First-principles data

TiO2-II (+2% uniaxial strain along [010]) was studied in DFT-PBEsol, where its hole mass (harmonic mean over directions) equals 1.110 m_e, its energy relative to the unstrained cell equals 2.435 meV/atom and its uniaxial stress, positive in tension equals 4.016 GPa. As measured, unstrained TiO2 (anatase, I41/amd) has a hole mass of 0.8 m_e (298 K). Within DFT-PBEsol, HgZnSn2O6 (mercury zinc tin oxide) (space group No. 146) (+2.4% biaxial strain in the (0001) plane, other dimensions held) (remark: doubtful) is found to have a hole mass (harmonic mean over directions) of 3.668 m_e. CdCO3 (space group No. 167) (on the lattice of MgCO3) was studied in r2SCAN+rVV10, where its hole mass (harmonic mean over directions) equals 1.423 m_e. Within DFT-r2SCAN, a freestanding sheet of Bi2GaSbTe6 is found to have a hole mass (harmonic mean over directions) of 0.438 m_e. Within DFT-PBEsol, YScAlN3 (space group Imm2) (+3.6% biaxial strain in the (001) plane, other dimensions held) is found to have a hole mass (harmonic mean over directions) of 0.434 m_e, an energy relative to the unstrained cell of 40.61 meV/atom and a mean in-plane stress, positive in tension of 14.83 GPa. Within DFT-PBE, CuAu-ordered AlGaN2 is found to have a hole mass (harmonic mean over directions) of 0.519 m_e. Within DFT-PBEsol, beta-GaAlO3 (space group No. 12) is found to have a hole mass (harmonic mean over directions) of 3.617 m_e. Tl2CO3 (space group No. 193) was studied in DFT-PBE, where its hole mass (harmonic mean over directions) equals 0.389 m_e.